With HSE06 on r2SCAN geometries, we obtain for a Zn atom (bonded to 4 O; to 5 O without the defect; 3.23 Å from the defect) at an O vacancy holding one H (charge +1; as H on metal; the missing O was bonded to 1 In, 1 Ga and 2 Zn; nearest metals Ga at 1.9 Å, Zn at 2.0 Å, In at 2.1 Å, Zn at 2.6 Å and Ga at 3.5 Å) in InGaZnO$_4$ (amorphous, quench rate = 270 K/ps) (remark: such values missed their lab check; a learned potential made the glass) a quadrupole coupling C_Q of ⁶⁷Zn of 25.6 MHz.